Computed values

Within the Bethe-Salpeter equation for an X-ray absorption spectrum (on r2SCAN's bands), TlHPO₃ in P2₁/c is found to have a cross-section at the first peak of the P K edge by the Bethe-Salpeter equation of 0.43 Mb.
CrB-type HfAl was studied in GGA-PBEsol, where its shear modulus equals 78 GPa and its Young's modulus equals 193 GPa.